DFT results

Task: estimate the a collision-limit estimate on PBE0-D3(BJ) result for the gas-phase reaction InMe2(OAc) → InMe2 + OAc (remark: not checked against measurements).
Answer: upper-limit estimate of log10(k∞ / s⁻¹) at T = 200 °C -27.5, upper-limit estimate of log10(k∞ / s⁻¹) at T = 300 °C -19.3 and upper-limit estimate of log10(k∞ / s⁻¹) at T = 400 °C -13.6

Task: estimate the a collision-limit estimate on PBE0-D3(BJ) result for the gas-phase reaction Ir(iPr-amd)(cod) → Ir(iPr-amd) + cod (cod: 1,5-cyclooctadiene, iPr-amd: N,N'-diisopropylacetamidinato) (remark: not checked against measurements).
Answer: upper-limit estimate of log10(k∞ / s⁻¹) at T = 200 °C -31.0, upper-limit estimate of log10(k∞ / s⁻¹) at T = 300 °C -21.9 and upper-limit estimate of log10(k∞ / s⁻¹) at T = 400 °C -15.5

Task: estimate the a collision-limit estimate on PBE0-D3(BJ) result for the gas-phase reaction RhCp(CO)(CNMe) → RhCp(CO) + CNMe (CNMe: methyl isocyanide) (remark: not checked against measurements; a ground state's spin is unsure).
Answer: upper-limit estimate of log10(k∞ / s⁻¹) at T = 200 °C -9.0, upper-limit estimate of log10(k∞ / s⁻¹) at T = 300 °C -4.4 and upper-limit estimate of log10(k∞ / s⁻¹) at T = 400 °C -1.1

Task: estimate the a collision-limit estimate on r2SCAN-D4//PBE0-D3(BJ) result for the gas-phase reaction Si(OMe)3(dmae) → Si(OMe)3 + dmae (dmae: 2-dimethylaminoethoxo) (remark: not checked against measurements).
Answer: upper-limit estimate of log10(k∞ / s⁻¹) at T = 200 °C -30.0, upper-limit estimate of log10(k∞ / s⁻¹) at T = 300 °C -21.0 and upper-limit estimate of log10(k∞ / s⁻¹) at T = 400 °C -14.8